formula & symmetry & case & functional & remark & result \\
\hline
the aqueous cleavage of the Si-N bond of SiH3-NHSiH3 (a cluster model of hydrogen-rich nitride or polysilazane) by H3PO4 & - & 3 further explicit waters, etchant at 1 mol/L, associative path & r2SCAN-D4/SMD//B3LYP-D4 & this method missed its lab check; no saddle was found, so a constrained structure stands in for it & Gibbs free energy change at 25 °C from the separated reactants to transition state 1 (Si-O bond-forming step) 52.7 kJ mol⁻¹ \\
SiH$_3$CH$_3$(ads) → SiH$_2$CH$_3$(ads) + H(ads) on MoSi$_2$(112) (tetragonal, Si termination, F precoverage 16.9 nm⁻²) & - & in-plane cell area 1.24 nm² & optB88-vdW//rev-vdW-DF2 & the same calculation in rev-vdW-DF2 missed its lab check on clean surfaces' barriers; the surface itself rearranges; the layer has a lower arrangement that the search missed; the layer rearranges into a higher form than its reference, and a lower one may exist; may include a further rebuilding of the surface; only an estimate, as no saddle converged & activation barrier relative to the adsorbed reactant 1.41 eV \\
HCOOH* → CHOH* + O* on Ru(0001) already carrying 5.9 × 10¹⁴ CH$_3$/cm² & - & in-plane cell area 1.02 nm² & optB88-vdW//rev-vdW-DF2 & the same calculation in rev-vdW-DF2 missed its lab check on clean surfaces' barriers; any barrier to entering the layer is left out & apparent activation energy relative to the gas-phase reactant 0.07 eV \\
bare amorphous HfO$_2$ surface & - & etch step *HfBr3 + HBr(g) → *HfBr3-Br + H (on 1 O), where Br is shared with Hf and Hf (HBr splitting its H-Br bond; once the site has reacted with 3 HBr), surface area of 1.19 nm² per cell & HSE06-D3(BJ)//r2SCAN+rVV10 & not checked against measurements; one patch of a glass that a learned potential made & ΔE$_{ads}$ before reaction (negative if bound) -0.35 eV \\
near-interface V_Si at Al$_2$O$_3$/4H-SiC(0001) & - & in 4H-SiC, 5.9 Å from interface 1 on the Si face (0001) facing Al$_2$O$_3$, bonded to 4 C & HSE06 & one site in one model & total spin magnetization in charge state -3 1 μ_B; minimum C–C distance across the vacancy (q = -3) 3.34 Å; maximum Hirshfeld spin moment on a single atom (C), charge state -3 0.55 μ_B \\
a-Ga$_2$O$_3$ & - & O atom (neighbours Ga at 1.83 Å (which has 5 O), Ga at 1.83 Å (4 O), Ga at 1.93 Å (4 O); 2.93 Å from the defect) at an O vacancy holding one H (charge 0; as H on metal; the missing O was bonded to 3 Ga; nearest metals Ga at 1.6 Å, Ga at 1.8 Å, Ga at 2.3 Å, Ga at 3.3 Å and Ga at 3.7 Å) & r2SCAN & a learned potential made the glass; this form is never the stable one in HSE06 & s-like net spin within the atom's PAW radius 0.011 electrons; on-site p spin magnetisation within the PAW radius 0.040 electrons \\
HCl attack on an InCl$_2$(H$_2$O)-OIn(OH)$_2$(H$_2$O) cluster representing In$_2$O$_3$ with In–O bond rupture in aqueous medium & - & alternative to the lowest reaction path found, bond from metal to entering group formed first, 3 extra explicit waters, c(etchant) = 1 mol/L, etchant fragments already together & ωB97M-V/SMD//B3LYP-D4 & this method missed its lab check; the metal has fewer neighbors than in many solids, so may react far more easily than its film; the metal may hold too few waters; ωB97M-V's barriers on metals are below measured ones; forms with a further bridge, which can be much lower, were left out & activation free energy at 25 °C (largest rise from the reactants or any earlier minimum) 53.0 kJ mol⁻¹ \\
Cu & Fm$\bar{3}$m & ordered substitutional alloy with W occupying 1/16 of the Cu sites, charge-neutral Cu$_{15}$W supercell (Im-3m) under uniaxial tensile stress along [110] & r2SCAN & - & length of the most stretched Cu–Cu bond at 0% tensile strain 2.530 Å; length of the most stretched Cu–Cu bond at 1% tensile strain 2.562 Å; length of the most stretched Cu–Cu bond at 2.5% tensile strain 2.610 Å; length of the most stretched Cu–Cu bond at 5% tensile strain 2.692 Å; length of the most stretched Cu–Cu bond at 6.2% tensile strain 2.733 Å; length of the most stretched Cu–Cu bond at 6.9% tensile strain 2.754 Å \\
lone Au atom adsorbed on Rh(111) with both in-plane lattice constants expanded by 1.5% & - & - & transition-state theory on RPBE with PBEsol's prefactor & not checked against measurements; only a scale, as the barrier is under 3 kT & rate constant k$_{hop}$(250 °C) per path, easiest direction 9.8e+10 s⁻¹; rate constant k$_{hop}$(400 °C) per path, easiest direction 1.7e+11 s⁻¹ \\
amorphous Ga-Zn oxide (Ga:Zn = 1:5) & - & O atom (neighbours Ga at 1.90 Å (which has 4 O), Zn at 2.00 Å (4 O), Zn at 2.03 Å (4 O), Zn at 2.12 Å (4 O)), defect-free, quenched sample 5, 1 eV broadening, energy scale calibrated to ZnO's measured peak & r2SCAN with a full core hole & such values missed their lab check; a learned potential made the glass & X-ray absorption onset E$_{onset}$ at the O K edge (0.25 Mb criterion) 532.61 eV; O K-edge XAS centroid (528–548 eV) 538.60 eV; X-ray absorption peak energy E$_p$ (O K edge, 1st of 2 peaks) 534.3 eV; energy of the 2nd of 2 peaks in the O K-edge XANES 544.7 eV \\
gas-phase dissociation RuCpEt → RuCp + C2H5 & - & - & CCSD(T)//ωB97X-D3(BJ) & not checked against measurements; some of this molecule's thresholds have a large triples correction & bond cleavage energy at 0 K 3.30 eV \\
α-Al2O3 & R-3c & Mg on Al's site next to N on O's site, charge +1, spin 1/2, about C1 symmetry, nucleus: Al with 5 O at 1.85 to 1.97 Å and 1 N at 1.93 Å, 1.93 Å from the atom with the most spin & PBEsol on HSE06 geometries & - & quadrupole coupling constant C$_Q$(²⁷Al) -5.50 MHz; atomic spin population (Voronoi partitioning) -0.002 electrons \\